Calculated properties

Task: estimate the ωB97M-V/C-PCM//B3LYP-D4 result for the conversion of H2O2 + Sn(OH)3(OGa(OH)2(H2O)) to Sn(OH)3(OOH) + Ga(OH)3(H2O) in water (undissociated molecules at 1 mol/L in pure water, no explicit solvent) (remark: checked against only a few measurements).
Answer: ΔG_rxn at 25 °C 23.4 kJ mol⁻¹

Task: estimate the transition-state theory on HSE06-D3(BJ)//r²SCAN+rVV10 result for the reaction SiMe3(NMe2) → SiMe3* + NMe2* (with further changes of bonds; SiMe3(NMe2) = (dimethylamino)trimethylsilane) on Cu2O(100) with a bridging OH density of 5.6 nm⁻², as a model of the native oxide on Cu (1.43 nm² cell, gas at 10 Pa) (remark: r2SCAN+rVV10 missed its lab check on sticking probabilities; other bonds change too; with estimated vibrations).
Answer: log10 of net reaction events per site per second at 150 °C, disregarding competing reactions -9.5, log10 of net reaction events per site per second at 250 °C, disregarding competing reactions -8.0, log10 of net reaction events per site per second at 350 °C, disregarding competing reactions -7.0 and log10 of net reaction events per site per second at 450 °C, disregarding competing reactions -6.3

Task: estimate the ωB97M(2)//PBE0-D3(BJ) result for the gas-phase reaction SnCl2(OiPr)2 → SnCl(OiPr)2 + Cl.
Answer: BDE at 298 K 365.3 kJ mol⁻¹

Q: What does r²SCAN+rVV10 give for a freestanding HfO2 membrane with (100) faces and 8 cation layers, derived from the tetragonal P42/nmc polymorph (indexed on a 3.6 × 3.6 × 5.2 Å cell, bare) (remark: not checked against measurements; the film left that phase as it relaxed, and what it became depends on the search; the k-mesh can miss a band edge)?
A: The energy from the valence band maximum to the vacuum level (average of both surfaces) is 5.95 eV, the electron affinity referenced to the mean vacuum level of the two surfaces is 1.68 eV and the computed band gap (counting any surface states) is 4.26 eV.

Q: What does r2SCAN give for an In atom (neighbours O at 2.05, 2.07, 2.10, 2.17 and 2.35 Å; nearest metal Zn at 2.91 Å; 4.66 Å from the defect) at interstitial H (charge 0; as H on metal; nearest metals Zn at 1.7 Å, Ga at 2.0 Å, Zn at 3.3 Å, Zn at 3.7 Å and In at 3.7 Å) in underdense amorphous InGaZnO4 of density 4.75 g/cm³ (remark: a learned potential made the glass; the structure isn't a minimum in HSE06; this form is never the stable one in HSE06)?
A: The s-projected atomic spin population (PAW sphere) is -0.002 electrons, the p-orbital spin population in the atom's PAW sphere is -0.002 electrons and the d-projected spin population within the atomic PAW sphere is 0.002 electrons.

Q: What does TASK give for O_i point defect near the interface of a-Al2O3 on a-InGaZn4O7 (5.4 Å into the amorphous Al2O3 from interface 2, bonded to 1 O at charge +2, bonded to 4 Al at charge -2) (remark: one site in one model; shallow levels aren't counted; the defect moves or rebonds away from this site; its depth differs with its charge)?
A: The stable charge state at the a-InGaZn4O7 VBM is 2 e and the q at E_F = E_CBM of amorphous InGaZn4O7 is -2 e.

Task: estimate the PBEsol ΔSCF on r²SCAN+rVV10 geometries result for a C atom (in C3H9Si; bonded to 3 H and Si; C-Si 1.86 Å; one of 2 alike) of the adsorbed product of the step SiMe3(NMe2) → SiMe3* + NMe2* on clean GaN(10-10) surface (coverage 1.01 per nm²) (remark: its lab check passed, but had no case like this; the product may have lower forms).
Answer: carbon 1s ionisation energy referred to the adsorbate-free surface's vacuum level after calibration against a single measured line 288.67 eV

Q: What does ωB97M-V on a saddle from the learned potential OrbMol-v2 give for the insertion reaction In(CH3)3 + SiCl2 → In(SiCl2CH3)(CH3)2 in the gas phase (remark: not checked against measurements; DFT didn't confirm this saddle)?
A: The relative electronic energy ΔE of the singlet TS (separated reactants as zero) is -18.8 kJ mol⁻¹.

Q: What does PBEsol give for rutile TiO2 with 2 Al for Ti and 1 O vacancy in 16 formula units (lowest arrangement found, (101) film at 0% biaxial strain, space group Cm, the ideal rutile cell's axes) (remark: not checked against measurements; functionals give different space groups; for one orientation of the dopants)?
A: The lattice parameter a is 4.580 Å, the lattice constant b is 4.580 Å, the c-axis lattice constant is 2.933 Å, the cell volume per formula unit is 30.76 Å³ and the maximum lattice angle deviation from 90° is 1.1 deg.

Q: What does rev-vdW-DF2 give for the reaction Co(iPr-amd)2(g) + Al(CH3CH(CH2)CH3)3(g) → CoAl(s) + 3 CH3C(CH2)CH3(g) + 10/3 CH3CCH(g) + 2 CH3CN(g) + 2 HCN(g) + 47/6 H2(g) (iPr-amd: N,N'-diisopropylacetamidinate) (remark: this method missed its lab check, putting depositions too far uphill)?
A: The ΔE_elec of reaction is 14.95 eV, the Gibbs reaction energy at 200 °C, all gases at 1 bar each is 0.92 eV, the Gibbs reaction energy at 300 °C, all gases at 1 bar each is -1.49 eV and the Gibbs reaction energy at 400 °C, all gases at 1 bar each is -3.92 eV.

Task: estimate the LAK on r²SCAN geometries result for a Zn atom (bonded to 4 O; 3.56 Å from the defect) at an O vacancy (charge +2; the missing O was bonded to 1 Ga and 2 Zn; nearest metals Zn at 1.9 Å, Ga at 2.4 Å, Zn at 2.5 Å, Ga at 2.8 Å and Zn at 3.6 Å) in a-In–Ga–Zn–O with cation ratio In:Ga:Zn = 1:3:6 (remark: such values missed their lab check; a learned potential made the glass).
Answer: C_Q(⁶⁷Zn) 28.4 MHz

Q: What does harmonic transition-state theory on optB88-vdW//rev-vdW-DF2 give for the reaction RuF5* + SiH3* → RuF4* + SiH3F* on Ru(0001) (remark: the same calculation in rev-vdW-DF2 missed its lab check on barriers; a lower path, on which other bonds change too, may exist; a reactant or product has no intact minimum; further bonds break past the saddle)?
A: The log10 of the forward rate constant in s⁻¹ at 200 °C, per site at unit coverages is 3.7, the log10 of the forward rate constant in s⁻¹ at 300 °C, per site at unit coverages is 5.2 and the log10 of the forward rate constant in s⁻¹ at 400 °C, per site at unit coverages is 6.2.

Task: estimate the DD-PBE0 on r²SCAN geometries result for ruthenium interstitial in amorphous Ta2O5 (charge -1, Fermi level at mid-gap, mean over cells' lowest sites) (remark: not checked against measurements; a learned potential made the glass; charge or spin leaves the guest in some cells).
Answer: E_sol (ref. free Ru atom) -0.90 eV

Task: estimate the PBE0-D3(BJ)/SMD//B3LYP-D4 with no outer waters result for the aqueous conversion of [Nb(O2)2(OH)(H2O)3] (distorted dodecahedral, singlet, ligand bound by 4 O) to [Nb(HO2)(O2)(OH)2(H2O)2] (pentagonal bipyramidal, singlet, ligand bound by 3 O, protonated at O) (balanced by liquid water; ligand, in any protonation state: peroxide) (remark: not checked against measurements).
Answer: standard Gibbs energy change (ΔG°, 25 °C) 13.5 kJ mol⁻¹

Q: What does ωB97M-V//ωB97X-D3(BJ) give for the gas-phase dissociation SnF(OH)3⁻ → SnF(OH)2⁻ + OH (remark: not checked against measurements)?
A: The ΔE of dissociation at 0 K is 1.73 eV.

Task: estimate the ωB97M-V//ωB97X-D3(BJ) result for the gas-phase dissociative ionization e⁻ + MoCp(CO)2(NO) → MoCp(CO)2⁺ + NO + 2 e⁻ (remark: not checked against measurements; far from the other functionals; a ground state's spin is unsure).
Answer: 0 K thermochemical limit for the reaction 9.87 eV

Task: estimate the ωB97M-V//ωB97X-D3(BJ) result for the gas-phase unimolecular decomposition of the CHBr2 cation to CBr2 + H⁺ (remark: not checked against measurements).
Answer: ΔE of dissociation at 0 K 9.13 eV

Q: What does HISS give for H_i point defect near the interface of a-Al2O3 on a-InGa3Zn2O8 (1.5 Å into the amorphous InGa3Zn2O8 from interface 2, bonded to 1 O at charge +1, bonded to 1 Al + 1 Zn at charge -1, Fermi level at the VBM of amorphous InGa3Zn2O8, against H2 molecules) (remark: one site in one model; not checked against measurements)?
A: The E_f (q = +1) is -3.89 eV and the E_f (q = -1) is 4.82 eV.

Q: What does CCSD(T)//PBE0-D3(BJ) give for the gas-phase reaction BiMe → Bi + Me (remark: not checked against measurements)?
A: The BDE at 298 K is 162.3 kJ mol⁻¹.

Task: estimate the PBEsol result for the band of the Si-H stretch of SiH bonded to three Si (one mode per cell) at the reacting site before the step SiH2Cl* → SiH* + HCl(g) (at two bonded surface atoms (Ge-SiH2Cl and Ge-H)) on otherwise H-terminated Si(110) (1.3 nm² cell).
Answer: harmonic normal-mode frequency 2052 cm^-1

Q: What does PBEsol with a finer k-mesh on r²SCAN+rVV10 geometries give for a shorted capacitor of polar (Pca21) Hf0.5Zr0.5O2 (001) between Mo(110) electrodes (8 cation planes thick, ordered alloy, bcc Mo strained to fit the film, abrupt single-domain model, polarization counted from cubic fluorite, with 1/2 O removed for each outermost cation at its top interface, at the top electrode) (remark: the same calculation in r2SCAN+rVV10 missed its lab check; includes any change in the interface's bonding)?
A: The Φ_n(P away from electrode) − Φ_n(P toward electrode) is 0.45 eV.

Q: What does ωB97M-V without VV10//ωB97X-D3(BJ) give for gaseous TaF3(OH) (name: trifluoro(hydroxo)tantalum) (remark: not checked against measurements)?
A: The static isotropic electronic polarizability α_iso is 6.81 Å³.

Task: estimate the HSE06 ΔSCF on r²SCAN geometries result for the (V_Si + N_C) complex in 4H-SiC (4H polytype, charge -3, on the Si site with 4 C at 1.88 to 1.89 Å and the C site with 4 Si at 1.88 to 1.90 Å, atom: N with 3 Si at 1.76 Å, part of the defect) (remark: such values missed their lab check).
Answer: N 1s core-level binding energy shift relative to substitutional N on the C site in charge state +1 -3.15 eV

Task: estimate the transition-state theory on ωB97M-V//r²SCAN+rVV10 result for the reaction N-H* + Si(nPr)Cl3 → N-Si(nPr)Cl2* + HCl (Si(nPr)Cl3 = trichloro(propyl)silane) on amorphous Si3N4, surface groups: 4.3 NH2/nm² + 4.3 NH/nm² (1.16 nm² cell, gas at 10 Pa) (remark: r2SCAN+rVV10 missed its lab check on sticking probabilities; its edge-sharing tetrahedra may be unusually reactive; one patch of a glass that a learned potential made; the slab has a lower form).
Answer: Arrhenius parameter E_a for the rate constant from the adsorbed state at 250 °C 0.52 eV, log10 of the forward rate constant from the adsorbed state (s⁻¹) at 250 °C 5.5, log10 of the back-reaction rate constant in s⁻¹ at 250 °C 8.4 and log10 of the reaction probability per surface collision at 250 °C -5.8